Calculated properties

Ta2Hf2Ru (I4/mmm, No. 139) by DFT (PBEsol) -> crystallographic density Dx 14.99 g/cm^3, mean nearest-neighbor separation 2.814 Å, length of lattice vector a 3.147 Å, c-axis length 18.34 Å, mean bond length between the Hf site and its 8 nearest neighbours 3.025 Å
Ti3VC2P2 (P3m1) by DFT-LDA (remark: doubtful: it includes the strain energy of another functional's geometry) -> E_f -1.05 eV atom⁻¹
Ba2SrPbPt2O6 (Cm), +0.8% biaxial strain in the (010) plane by hybrid DFT (HSE06) -> length of lattice vector a 13.77 Å, unit-cell edge length b 3.992 Å, c-axis length 7.613 Å, crystallographic density Dx 8.722 g/cm^3, mean nearest-neighbor separation 2.204 Å, shortest O–neighbor distance in the first coordination shell 2.012 Å
Hg4SSe2Te (Pmm2) by DFT (r2SCAN) -> crystallographic density Dx 7.734 g/cm^3, mean nearest-neighbor separation 2.668 Å, length of lattice vector a 4.410 Å, unit-cell edge length b 4.410 Å, c-axis length 12.37 Å, mean bond length between the Hg site and its 4 nearest neighbours 2.695 Å
MgYAg2 (P4/mmm, No. 123) by DFT (PBEsol) -> electronic DOS in a window of about ±0.4 eV centered on the Fermi energy 0.620 states/eV per atom, maximum zone-centre vibrational frequency of the computational cell 220.5 1/cm
PdTe2 (P-3m1), -2.25% uniaxial strain along [0001] by AM05 (remark: doubtful: the differences between the cells may be largely numerical noise or rounding) -> softest optical mode frequency at q = 0 (negative if unstable) 66.65 1/cm
La2Y2Ge2O (I4/mmm), on the lattice of La2Y2Sn2O by DFT (PBEsol) (remark: doubtful) -> bulk resistivity at room temperature 207.7 μΩ cm
NbNiCuAl (P63mc, No. 186) by HISS -> electronic DOS in a window of about ±0.2 eV centered on the Fermi energy 0.300 states/eV per atom
Ga2Al2N3As (Cmm2, No. 35) by DFT (r2SCAN) (remark: without LO-TO splitting) -> ω_max(Γ) 587 1/cm
Mo2TiSe6 (C2/m, No. 12) by r²SCAN+rVV10 -> bulk modulus B0 40 GPa
HfGeO4 (Pmn21, No. 31) by DFT (r2SCAN) (remark: doubtful: two programs disagree under PBEsol) -> E_f -2.72 eV atom⁻¹
MgTe (R3m) by DFT (r2SCAN) -> length of lattice vector a 4.576 Å, c-axis length 33.56 Å, crystallographic density Dx 3.731 g/cm^3, mean nearest-neighbor separation 2.799 Å, shortest Te–neighbor distance in the first coordination shell 2.797 Å, d_max from Te to its first coordination shell 2.803 Å; vs expt.: MgTe (wurtzite, P63mc): density = 3.85 g/cm³
RuIr5 (Cmmm, No. 65) by MACE-MPA-0 (machine-learned potential) -> average volume per atom 14.3 Å³/atom
Al8In (I4/mmm) by PET-OMat-S (machine-learned potential) -> average volume per atom 17.7 Å³/atom
CsIrS2 (R-3m, No. 166) by SOGGA -> E_f -0.71 eV atom⁻¹
Na2MgZrTe4 (P2/m, No. 10) by MS0 -> E_f -0.98 eV atom⁻¹